| Crystal | Space group | Functional | Hole effective mass along [010] [m0] | Effective hole mass parallel to a [m0] | Hole effective mass along the c axis [m0] |
|---|---|---|---|---|---|
| C13H10Br2N2O | P2_12_12 | r2SCAN+rVV10 | 3.3 | 6.3 | 8.5 |